Simulation summary

Compound	Symmetry	System	Theory	Remark	Result
alpha-quartz SiO₂	P3₂21, no. 154	Si-site Mg next to Si-site Mg, charge -2, atom: Mg with 5 O at 1.85 to 2.26 Å, part of the defect	r2SCAN	-	ground-state Bader charge of Mg 1.68 e
amorphous Si3N4 with 4.3 NH2 and 4.3 NH per nm²	-	Mg atom (bonded to 6 C, and to 2 N of the surface) of intact adsorbed MgCp2, coverage 0.86 per nm²	r2SCAN on r2SCAN+rVV10 geometries	one small patch, and a learned potential made the glass; the surface is metastable, as it has a lower form; partly dissociated, with a bond stretched by over 18%	Bader charge on Mg in the ground state 1.66 e; Bader atomic charge q(Mg) in the core-hole final state, hole charge counted 2.08 e; increase in the adsorbate's Bader electron population with the core hole (an overestimate of the charge transfer) 0.20
Cu	Fm3̄m, no. 225	Mg on Cu's site at the coherent twin boundary on (111)	r2SCAN	-	net atomic charge of Mg from Bader analysis, site nearest the fault plane 1.59 e; d_NN(Mg), site closest to fault plane 2.576 Å; Bader charge of Mg far from the fault 1.59 e; Mg nearest-neighbour distance far from the fault plane 2.575 Å; relaxation volume at a bulk-like site far from the fault plane 5.4 Å^3
clean MgO(100)	-	surface Mg atom (bonded to 4 O, and to F and C of the adsorbate; 0.1 Å above the adsorbate-free surface's top heavy atom) beside reacted CF2 (split into CO (with O from the slab, on Mg) and 2 × F (on Mg)), surface coverage 0.71 nm⁻²	r2SCAN on r2SCAN+rVV10 geometries	other products may be lower	Bader charge on Mg in the ground state 1.68 e; Bader atomic charge q(Mg) in the core-hole final state, hole charge counted 2.28 e